{"compound": "a-Al2O3 slab with 7.2 surface OH per nm²", "system": "reaction O-H* + Ru(dmpd)2 → O-Ru(dmpd)* + Hdmpd (Ru(dmpd)2 = bis(2,4-dimethylpentadienyl)ruthenium), simulation cell cross-section 2.22 nm²", "method": "optB88-vdW//r²SCAN+rVV10", "remark": "r2SCAN+rVV10 missed its lab check on barriers; a lower path may exist; one patch of a glass that a learned potential made; the saddle may be that of another motion; the slab has a lower form", "activation barrier (from the adsorbed state) [eV]": 1.18, "transition-state energy (relative to the separated reactants) [eV]": -0.14}
{"compound": "bare W(110)", "system": "reaction C4H9S* → C4H9* + S* at a full inhibitor layer of butanethiol (bound by BuSH → C4H9S* + ½ H2; 6.1 per nm²), 1.48 nm² cell", "method": "rev-vdW-DF2//r²SCAN+rVV10", "remark": "r2SCAN+rVV10 missed its lab check on layers' densities and losses", "activation barrier [eV]": 0.46}
{"compound": "hydroxylated rutile SnO2(110), with 4.7 terminal OH and 4.7 bridging OH per nm²", "system": "reaction Mo(CO)6 → Mo(CO)5* + CO, 1.29 nm² cell", "method": "rev-vdW-DF2//r²SCAN+rVV10", "remark": "r2SCAN+rVV10 missed its lab check on barriers; sensitive to the slab's thickness", "activation barrier (from the adsorbed state) [eV]": 1.23, "transition-state energy (relative to the separated reactants) [eV]": 0.91}
{"compound": "dried amorphous SiO2, with strained, exposed Si and 1.4 free OH per nm²", "system": "reaction RuCp2 → Ru(C5H5)* + C5H5* (opening one of the surface's Si-O bonds; RuCp2 = bis(cyclopentadienyl)ruthenium), 1.45 nm² cell", "method": "optB88-vdW//r²SCAN+rVV10", "remark": "r2SCAN+rVV10 missed its lab check on barriers; an unconfirmed saddle; one patch of a glass that a learned potential made; the slab has a lower form", "activation barrier (from the adsorbed state) [eV]": 0.98, "transition-state energy (relative to the separated reactants) [eV]": 0.04}
{"compound": "a-HfO2:OH (6.7 per nm²) with Ru(chd)(CO)2* from the Ru(chd)(CO)3 → Ru(chd)(CO)2* + CO step", "system": "reaction Ru(chd)(CO)2* + H2 → Ru(chd)(CO)(H2)* + CO, simulation cell cross-section 1.19 nm²", "method": "optB88-vdW//r²SCAN+rVV10", "remark": "not checked against measurements; one patch of a glass that a learned potential made", "activation barrier (from the adsorbed state) [eV]": 1.49, "transition-state energy (relative to the separated reactants) [eV]": 1.36, "reaction energy (from the separated reactants to the adsorbed products) [eV]": 1.37, "reaction energy (from the separated reactants to the separated products) [eV]": 1.65, "desorption energy of the gaseous product [eV]": 0.28}
{"compound": "Si(100)-(2×1) surface with one NH2 and one H per dimer and all NH2 groups aligned on one side of the row", "system": "reaction Mo(CO)6 → Mo(CO)5* + CO, simulation cell cross-section 1.18 nm²", "method": "ωB97M-V//r²SCAN+rVV10", "remark": "r2SCAN+rVV10 missed its lab check on barriers", "activation barrier (from the adsorbed state) [eV]": 1.47, "transition-state energy (relative to the separated reactants) [eV]": 0.89}
{"compound": "pristine TiN(100)", "system": "reaction [C4H10N]* + Mo(CO)6 → [C4H10N]Mo(CO)5* + CO at a full inhibitor layer of butylamine (bound by BuNH2 → C4H10N* + ½ H2; 5.6 per nm²), simulation cell cross-section 1.78 nm²", "method": "optB88-vdW//r²SCAN+rVV10", "remark": "not checked against measurements; from a constrained structure, not a true saddle; its electronic state is in doubt", "activation barrier (from the adsorbed state) [eV]": 4.01}
{"compound": "amorphous MoO3 with 4.1 OH per nm² (a model of molybdenum's native oxide), carrying the product of MoOCl4 → MoOCl3* + Cl*", "system": "reaction MoOCl3* + H2 → MoHCl3(OH)*, 1.46 nm² cell", "method": "HSE06-D3(BJ)//r²SCAN+rVV10", "remark": "not checked against measurements; one patch of a glass that a learned potential made; the precursor's own reaction is doubtful", "activation barrier (from the adsorbed state) [eV]": 2.29, "transition-state energy (relative to the separated reactants) [eV]": 2.25, "reaction energy (from the separated reactants to the adsorbed products) [eV]": 0.99}
{"compound": "bare ruthenium(0001)", "system": "reaction Hf(MeCp)2Me2 → C14H19Hf* + H* (by C-H scission; Hf(MeCp)2Me2 = dimethylbis(methylcyclopentadienyl)hafnium), simulation cell cross-section 1.57 nm²", "method": "r²SCAN+rVV10", "remark": "this method missed its lab check on barriers; a higher saddle may lie on the way; a lower path may exist; the adsorbed molecule has a nearly broken bond", "activation barrier (from the adsorbed state) [eV]": 0.31}
{"compound": "amorphous TiO2 with 4.1 OH per nm², carrying the product of O-H* + Mo(MeCp)(CO)2(NO) → O-Mo(CO)2(NO)* + MeCpH", "system": "reaction Mo(CO)2(NO)* + H2 → Mo(CO)(NO)(H2)* + CO, simulation cell cross-section 1.46 nm²", "method": "optB88-vdW//r²SCAN+rVV10", "remark": "not checked against measurements; one patch of a glass that a learned potential made", "activation barrier (from the adsorbed state) [eV]": 2.01, "transition-state energy (relative to the separated reactants) [eV]": 1.67, "reaction energy (from the separated reactants to the adsorbed products) [eV]": 1.28, "reaction energy (from the separated reactants to the separated products) [eV]": 1.42, "desorption energy of the gaseous product [eV]": 0.14}
{"compound": "disordered RuO2 layer on Ru(0001), with 3.8 OH per nm² (a model of ruthenium's native oxide), carrying the product of O-H* + MoO2Br2 → O-MoO2Br* + HBr", "system": "reaction MoO2Br* + H2 → MoHOBr(OH)*, simulation cell cross-section 1.57 nm²", "method": "rev-vdW-DF2//r²SCAN+rVV10", "remark": "not checked against measurements; its electronic state is in doubt; one patch of a glass that a learned potential made", "activation barrier (from the adsorbed state) [eV]": 1.23, "transition-state energy (relative to the separated reactants) [eV]": 1.14, "reaction energy (from the separated reactants to the adsorbed products) [eV]": 0.28}
{"compound": "model native oxide of W: a-WO3, 4.1 OH nm⁻²", "system": "reaction Si(nPr)(OMe)3 → Si(nPr)(OMe)2* + OMe* (Si(nPr)(OMe)3 = trimethoxy(propyl)silane), simulation cell cross-section 1.46 nm²", "method": "r²SCAN+rVV10", "remark": "this method missed its lab check on barriers; a higher saddle may lie on the way; an unconfirmed saddle; one patch of a glass that a learned potential made", "activation barrier (from the adsorbed state) [eV]": 1.02, "transition-state energy (relative to the separated reactants) [eV]": -0.24}
{"compound": "Ge(100)-(2×1), with one H on each dimer atom", "system": "reaction MoOCl4 → MoOCl3* + Cl*, 1.28 nm² cell", "method": "r²SCAN+rVV10", "remark": "this method missed its lab check on barriers; an electron probably moves on adsorption; the saddle may be that of another motion", "activation barrier (from the adsorbed state) [eV]": 0.89}
{"compound": "distorted cubic TaN(100), bare", "system": "reaction MoCl5 → MoCl4* + Cl*, simulation cell cross-section 1.54 nm²", "method": "optB88-vdW//r²SCAN+rVV10", "remark": "r2SCAN+rVV10 missed its lab check on barriers; from a constrained structure, not a true saddle; includes a rearrangement of the surface; its electronic state is in doubt; the ideal slab's distortion is peculiar to this cell", "activation barrier (from the adsorbed state) [eV]": 0.74}
{"compound": "amorphous Si3N4 with surface densities of 4.3 NH2 and 4.3 NH per nm²", "system": "reaction N-H* + Ru(acac)2(CO)2 → N-Ru(acac)(CO)2* + Hacac (Ru(acac)2(CO)2 = bis(acetylacetonato)dicarbonylruthenium), simulation cell cross-section 2.33 nm²", "method": "rev-vdW-DF2//r²SCAN+rVV10", "remark": "r2SCAN+rVV10 missed its lab check on barriers; its edge-sharing tetrahedra may be unusually reactive; one patch of a glass that a learned potential made; the saddle may be that of another motion; the slab has a lower form", "activation barrier (from the adsorbed state) [eV]": 1.33, "transition-state energy (relative to the separated reactants) [eV]": 0.46}
{"compound": "H-terminated 4H-SiC(0001) (one H per surface Si atom)", "system": "reaction Si-H* + Ru(tmm)(CO)3 → Si-Ru(CO)3(tmm·H)* (Ru(tmm)(CO)3 = tricarbonyl(trimethylenemethane)ruthenium), simulation cell cross-section 0.98 nm²", "method": "HSE06-D3(BJ)//r²SCAN+rVV10", "remark": "r2SCAN+rVV10 missed its lab check on barriers; on the hexagonally stacked one of this polytype's two terraces", "activation barrier (from the adsorbed state) [eV]": 1.96, "transition-state energy (relative to the separated reactants) [eV]": 1.50}
{"compound": "pristine NiAl(110)", "system": "reaction Ru(tmm)(CO)3 → Ru(CO)3* + tmm* (Ru(tmm)(CO)3 = tricarbonyl(trimethylenemethane)ruthenium), simulation cell cross-section 0.92 nm²", "method": "RPBE//r²SCAN+rVV10", "remark": "r2SCAN+rVV10 missed its lab check on barriers; a higher saddle may lie on the way; the adsorbed molecule has a nearly broken bond; the saddle covers only part of the step; the saddle may be that of another motion", "activation barrier (from the adsorbed state) [eV]": 0.16}
{"compound": "bare platinum(111)", "system": "reaction C4H9S* + H2O → BuSH + OH* at a full inhibitor layer of butanethiol (bound by BuSH → C4H9S* + ½ H2; 5.4 per nm²), simulation cell cross-section 1.67 nm²", "method": "r²SCAN+rVV10", "remark": "this method missed its lab check on layers' densities and losses; the reference surface relaxed to a lower form", "activation barrier (from the adsorbed state) [eV]": 1.92, "transition-state energy (relative to the separated reactants) [eV]": 1.63, "reaction energy (from the separated reactants to the adsorbed products) [eV]": 1.55, "reaction energy (from the separated reactants to the separated products) [eV]": 2.02, "desorption energy of the gaseous product [eV]": 0.47}
{"compound": "Co(0001), with a full layer of H in fcc hollows", "system": "reaction MoO2Cl2 → MoO2Cl* + Cl*, 0.84 nm² cell", "method": "optB88-vdW//r²SCAN+rVV10", "remark": "r2SCAN+rVV10 missed its lab check on barriers; an unconfirmed saddle", "activation barrier (from the adsorbed state) [eV]": 1.51, "transition-state energy (relative to the separated reactants) [eV]": 1.00}
{"compound": "OH-terminated wz-CoO(0001), 5.7 bridge-bonded OH per nm², a model for cobalt's native oxide", "system": "reaction Ru(cymene)(chd) → Ru(cymene)* + chd (Ru(cymene)(chd) = (1,3-cyclohexadiene)(p-cymene)ruthenium), simulation cell cross-section 1.40 nm²", "method": "r²SCAN+rVV10", "remark": "this method missed its lab check on barriers; a higher saddle may lie on the way; a lower path may exist; the saddle covers only part of the step", "activation barrier (from the adsorbed state) [eV]": 1.88, "transition-state energy (relative to the separated reactants) [eV]": 0.62}
{"compound": "NH2/NH3-terminated AlN(0001), with NH2 on 3/4 and NH3 on 1/4 of the topmost Al atoms", "system": "reaction Mo(PhEt)2 → Mo(PhEt)* + PhEt (Mo(PhEt)2 = bis(ethylbenzene)molybdenum), simulation cell cross-section 1.00 nm²", "method": "r²SCAN+rVV10", "remark": "this method missed its lab check on barriers; a higher saddle may lie on the way; a lower path may exist; an unconfirmed saddle; the polar slab has an unscreened field", "activation barrier (from the adsorbed state) [eV]": 2.01}
{"compound": "hydroxylated monoclinic ZrO2(-111), with 4.5 bridging OH per nm², carrying the product of O-H* + MoCp2H2 → O-MoH2(C5H5)* + CpH", "system": "reaction MoH2(C5H5)* + H2 → MoH3(C5H5)* + H* (with that H on an atom that held the fragment), simulation cell cross-section 1.33 nm²", "method": "r²SCAN+rVV10", "remark": "not checked against measurements; a higher saddle may lie on the way; an unconfirmed saddle", "activation barrier (from the adsorbed state) [eV]": 0.58, "transition-state energy (relative to the separated reactants) [eV]": 0.42}
{"compound": "pristine TiC(100)", "system": "reaction Hf(NMe2)4 → Hf(NMe2)3* + NMe2* (Hf(NMe2)4 = tetrakis(dimethylamido)hafnium), simulation cell cross-section 1.21 nm²", "method": "RPBE//r²SCAN+rVV10", "remark": "r2SCAN+rVV10 missed its lab check on barriers; crowded by its periodic images", "activation barrier (from the adsorbed state) [eV]": 0.98, "transition-state energy (relative to the separated reactants) [eV]": 1.74}
{"compound": "bare molybdenum(110)", "system": "reaction HfCp2Me2 → C12H15Hf* + H* (by C-H scission; HfCp2Me2 = bis(cyclopentadienyl)dimethylhafnium), simulation cell cross-section 1.12 nm²", "method": "rev-vdW-DF2//r²SCAN+rVV10", "remark": "r2SCAN+rVV10 missed its lab check on barriers; a lower path may exist; other bonds change too; the adsorbed molecule has a nearly broken bond; the saddle may be that of another motion", "activation barrier (from the adsorbed state) [eV]": 0.99}